Computed values

Within PBEsol, SnGe2SiTe5S3 in P1 is found to have a mass density of 4.753 g/cm^3, an average nearest-neighbor distance ⟨d_NN⟩ of 2.383 Å, a lattice constant a of 5.660 Å, a b lattice parameter of 6.070 Å, a c-axis length of 10.44 Å and an average distance from Te to its 2 nearest neighbors of 2.642 Å.

Bi3Sn4In4Sb in No. 215 was studied in r2SCAN, where its mass density equals 6.986 g/cm^3, its average nearest-neighbor distance ⟨d_NN⟩ equals 3.168 Å, its lattice constant a equals 7.368 Å, its average distance from Bi to its 4 nearest neighbors equals 3.214 Å and its average distance from Sb to its 4 nearest neighbors equals 3.122 Å.

Within r2SCAN, La4Co2SiGe3 in Cm is found to have a mass density of 6.646 g/cm^3, an average nearest-neighbor distance ⟨d_NN⟩ of 2.652 Å, a lattice constant a of 11.20 Å, a b lattice parameter of 4.177 Å, a c-axis length of 11.03 Å and an angle β between the conventional lattice vectors a and c of 117.1 degrees.

W3MoBa6O18 in No. 146 was studied in HSE06, where its mass density equals 6.979 g/cm^3, its average nearest-neighbor distance ⟨d_NN⟩ equals 2.074 Å, its lattice constant a equals 10.15 Å, its c-axis length equals 14.07 Å, its average distance from W to its 3 nearest neighbors equals 1.811 Å and its average distance from Mo to its 3 nearest neighbors equals 1.779 Å.

Within PBEsol, Ir3Co2Y in No. 65 is found to have a mass density of 14.28 g/cm^3, an average nearest-neighbor distance ⟨d_NN⟩ of 2.531 Å, a lattice constant a of 4.894 Å, a b lattice parameter of 9.007 Å, a c-axis length of 4.134 Å and an average distance from Co to its 6 nearest neighbors of 2.458 Å.

HfMg2O4 in No. 12 was studied in HSE06, where its mass density equals 5.458 g/cm^3, its average nearest-neighbor distance ⟨d_NN⟩ equals 1.975 Å, its lattice constant a equals 10.98 Å, its b lattice parameter equals 3.289 Å, its c-axis length equals 5.117 Å and its angle β between the conventional lattice vectors a and c equals 106.5 degrees.

Within r2SCAN, Ga2Al3InPAs5 in No. 8 is found to have a mass density of 4.405 g/cm^3, an average nearest-neighbor distance ⟨d_NN⟩ of 2.439 Å, a lattice constant a of 17.59 Å, a b lattice parameter of 4.042 Å, a c-axis length of 8.074 Å and an angle β between the conventional lattice vectors a and c of 103.3 degrees.

In2AuCuZr2 in No. 115 was studied in r2SCAN, where its mass density equals 8.743 g/cm^3, its average nearest-neighbor distance ⟨d_NN⟩ equals 2.719 Å, its average distance from Au to its 8 nearest neighbors equals 2.787 Å and its average distance from Cu to its 8 nearest neighbors equals 2.709 Å.

Co5FeB2 in No. 4 was studied in r2SCAN, where its mass density equals 8.226 g/cm^3, its average nearest-neighbor distance ⟨d_NN⟩ equals 2.032 Å, its lattice constant a equals 4.394 Å, its b lattice parameter equals 6.585 Å, its c-axis length equals 5.194 Å and its angle β between the conventional lattice vectors a and c equals 91.50 degrees.

Within r2SCAN, Sn3ZnPd4La4 in No. 6 is found to have a mass density of 8.128 g/cm^3, an average nearest-neighbor distance ⟨d_NN⟩ of 2.834 Å, a lattice constant a of 7.621 Å, a b lattice parameter of 4.736 Å, a c-axis length of 7.953 Å and an angle β between the conventional lattice vectors a and c of 93.23 degrees.

Within r2SCAN, ordered Mo3Sb0.5As0.5 in No. 200 is found to have a mass density of 10.13 g/cm^3, an average nearest-neighbor distance ⟨d_NN⟩ of 2.548 Å, a lattice constant a of 5.021 Å, an average distance from As to its 12 nearest neighbors of 2.796 Å and an average distance from Sb to its 12 nearest neighbors of 2.817 Å.

Hg2TeS in P1 was studied in PBEsol, where its mass density equals 8.693 g/cm^3, its average nearest-neighbor distance ⟨d_NN⟩ equals 2.542 Å, its lattice constant a equals 4.393 Å, its b lattice parameter equals 7.488 Å, its c-axis length equals 10.61 Å and its average distance from Te to its 4 nearest neighbors equals 2.913 Å.

Within r2SCAN, Sr3In3Sn2GeH3 in R3 is found to have a mass density of 5.341 g/cm^3, an average nearest-neighbor distance ⟨d_NN⟩ of 2.312 Å, a lattice constant a of 7.947 Å, a c-axis length of 15.70 Å, an average distance from Ge to its 3 nearest neighbors of 2.658 Å and an average distance from Sn to its 3 nearest neighbors of 2.815 Å.

Cu4Ge2SeS5 in P1 was studied in r2SCAN, where its mass density equals 4.706 g/cm^3, its average nearest-neighbor distance ⟨d_NN⟩ equals 2.258 Å, its lattice constant a equals 6.481 Å, its b lattice parameter equals 6.508 Å, its c-axis length equals 6.512 Å and its average distance from Se to its 4 nearest neighbors equals 2.389 Å.

Al4Mn4W3CrMo4 in No. 215 was studied in PBEsol (remark: not the ground state), where its mass density equals 9.896 g/cm^3, its average nearest-neighbor distance ⟨d_NN⟩ equals 2.588 Å, its lattice constant a equals 6.043 Å, its average distance from Cr to its 8 nearest neighbors equals 2.561 Å and its average distance from W to its 8 nearest neighbors equals 2.636 Å.

Ga2In2Sr3BaO10 in No. 1 was studied in PBEsol, where its mass density equals 5.791 g/cm^3, its average nearest-neighbor distance ⟨d_NN⟩ equals 2.082 Å, its lattice constant a equals 5.786 Å, its b lattice parameter equals 6.048 Å, its c-axis length equals 8.658 Å and its average distance from Ba to its 9 nearest neighbors equals 2.864 Å.